Calculated properties

crystal  system  method  remark  result
amorphous HfO2 with 6.7 OH per nm²  O atom (in Cl4MoO; bonded to Mo) of reacted MoOCl4 (split into Cl3MoO (on O) and Cl (on Hf)), coverage 0.84 per nm²  r2SCAN+rVV10  one small patch, and a learned potential made the glass; other products may be lower  oxygen–molybdenum bond length 1.67 Å; perpendicular height above the outermost heavy atom of the adsorbate-free substrate 2.1 Å
OH- and H-passivated Si(100)-2×1 (one of each per dimer, OH lining one side of the row and H the other)  O atom (in Cl2MoO2; bonded to Mo, and to Si of the surface) of reacted MoO2Cl2 (inserted into a surface Si-Si bond), coverage 0.85 per nm²  r2SCAN+rVV10  other products may be lower  oxygen–molybdenum bond length 1.85 Å; adsorbate–surface O–Si bond length 1.67 Å; perpendicular height above the outermost heavy atom of the adsorbate-free substrate -0.4 Å
bare, unpassivated (0001) surface of the α polymorph of Al2O3  O atom (bonded to Mo, and to Al of the surface) of intact adsorbed MoOCl4, coverage 0.73 per nm²  r2SCAN+rVV10  partly dissociated, with a bond stretched by over 18%; a bond of the surface opens  oxygen–molybdenum bond length 1.72 Å; adsorbate–surface O–Al bond length 1.93 Å; perpendicular height above the outermost heavy atom of the adsorbate-free substrate 2.1 Å